Simulation summary

With HSE12s+SOC, we obtain for a (100)-oriented perovskite LuGaO₃ surface (11.0 Å film) a calculated band gap of 4.46 eV.